First-principles data

Mn3ZnC [Pm-3m], Ga substituting for Zn, 1 in 7
functional: MACE-MPA-0 (machine-learned potential)
energy of substitution: -0.7 eV

Ag2GeO3 [Cmc21], (100) slab, 4.8 Å film
functional: DFT (r2SCAN)
average nearest-neighbor distance: 1.872 Å
slab thickness between the outermost nuclei: 2.969 Å
min. internuclear distance: 1.754 Å

ordered CdS0.25Se0.75 [Pmm2], F(i) (q = 0) center, 32-atom cell, from the pure elements
functional: DFT (PBEsol)
energy of formation: -1.7 eV

Y2FePt3Ge4 [P-4m2], Ir(Pt) center (4-fold site), 1 in 12
functional: hybrid DFT (HSE06)
energy of substitution: 0.3 eV

Hf9In2Al [P4/mmm], H(i) (q = 0) center, 24-atom cell
functional: HSEsol
average DOS within approximately ±0.4 eV of the Fermi level: 0.588 states/eV per atom

ordered Ga0.5Al0.5P0.75Sb0.25 [C2]
functional: sX-LDA
computed max. energy gap near E_F: 1.382 eV
computed electronic gap between occupied and empty levels: 1.382 eV

Hf4Zr2GaSb2 [Amm2]
functional: PET-MAD-S 1.6 (machine-learned potential)
ΔH_f: -0.6 eV atom⁻¹

NiAgPd2In [Cm]
functional: DFT (PBEsol)
net spin moment: 0.2 μ_B/atom

SnTiNb2S8, sheet
functional: HISS
average DOS within approximately ±0.4 eV of the Fermi level: 0.271 states/eV per atom

GeO, S substituting for O in a sheet, 1 in 16
functional: DFT (PBEsol)
computed max. energy gap near E_F: 2.518 eV
computed electronic gap between occupied and empty levels: 2.518 eV

Ru3IrCo3 [P3m1]
functional: PET-OMat-S (machine-learned potential)
ΔH_f: 0.1 eV atom⁻¹

Hf2ZrN [Cmmm]
functional: hybrid DFT (HSE06)
average DOS within approximately ±0.4 eV of the Fermi level: 0.360 states/eV per atom

GaAl3BAs5 [R3m], Sn(Ga) center, 1 in 4
functional: vdW-DF3-opt1
computed max. energy gap near E_F: 0.314 eV
computed electronic gap between occupied and empty levels: 0.000 eV

MgLa2Cu2 [P4/mbm], (101) slab, 3.5 Å film
functional: vdW-DF-C09
average DOS within approximately ±0.2 eV of the Fermi level: 1.459 states/eV per atom

NiCuZnAl [P4mm], Cu(Zn) (q = 0) center, 32-atom cell, from the pure elements
functional: hybrid DFT (HSE06)
remark: doubtful: it includes the strain energy of another functional's geometry
energy of formation: 0.3 eV

NaBa4B3N6 [Im-3m], P(N) center, 1 in 12
functional: DSH
computed max. energy gap near E_F: 3.992 eV
computed electronic gap between occupied and empty levels: 3.992 eV

ScGaAl [Pnma]
functional: PET-MAD-S 1.6 (machine-learned potential)
lowest ω_opt(Γ) (< 0 if imaginary): 90.35 1/cm

ordered CaAuMg0.5Zn1.5Ga [C2]
functional: PET-MAD-S 1.6 (machine-learned potential)
Debye characteristic temperature from elastic data: 199.1 K

plumboselite (Pb3SeO5) [Cmc21], sheet, 2 layers
functional: HLE16
electron affinity (EA): 2.6 eV

Cu2SbTe3 [Cc]
functional: DFT (r2SCAN)
ΔH_f: 0.0 eV atom⁻¹

InMnVF6 [P312], (11-20) surface, 11.0 Å film
functional: HISS
largest on-site spin moment: 4.463 μ_B

Ru2CuZn9 [P4/mmm], Cu(Zn) (q = 0) center (site 3 of 4), 48-atom cell
functional: v2-sregTM
average DOS within approximately ±0.4 eV of the Fermi level: 0.409 states/eV per atom

MnWB4 [P21/m]
functional: DFT (PBEsol)
average DOS within approximately ±0.4 eV of the Fermi level: 0.381 states/eV per atom
spin polarization around the Fermi energy: 10.07 %
largest on-site spin moment: 0.494 μ_B
ΔE_mix vs. R-3m MnB2 and R-3m WB2: 45.77 meV per atom

CrMoPt6 [P-6m2]
functional: vdW-DF-C09
net spin moment: 0.3 μ_B/atom